Simulation summary

## potassium triniobate (Cmcm)
r2SCAN+D3 results
E$_f$: -2.85 eV/atom

## spinel LiTi2O4 (Fd-3m)
r2SCAN results
E$_f$: -3.12 eV/atom

## CsYCdSe3 (Cmcm)
optB86b-vdW results
E$_f$: -1.42 eV/atom

## InBa$_2$SbSe$_5$ (Cmc2$_1$)
r2SCAN+rVV10 results
E$_f$: -1.40 eV/atom